Computed values

When TiTaW4 (Cmmm) is calculated with LAK, the density of states within about 0.2 eV of the Fermi level is 0.688 states/eV per atom.

We ran vdW-DF-cx on Sc3Ni2Zn (P4/mmm) and found that its density of states within about 0.2 eV of the Fermi level is 0.654 states/eV per atom.

When corundum-type V2O3 ((10-10) biaxial strain, ε = -2.4%) is calculated with r2SCAN meta-GGA, the density of states within about 0.2 eV of the Fermi level is 0.382 states/eV per atom, the spin polarisation near the Fermi level is 100 %, the largest spin moment on one atom is 1.634 μB, the energy relative to the unstrained cell is 5.202 meV/atom and the mean in-plane stress, positive in tension is -5.446 GPa. Measurements on unstrained V2O3 (R-3c) find an ordered moment of 1.2 μB (for V).

We ran DFT (PBEsol) on LaCoAs (I4_1md) and found that its density of states within about 0.2 eV of the Fermi level is 0.996 states/eV per atom, its spin polarisation near the Fermi level is -8.94 %, its shear modulus (Hill average) is 40.71 GPa, its Young's modulus (Hill average) is 109.0 GPa, its elastic constant C11 is 158.6 GPa and its elastic constant C12 is 80.74 GPa.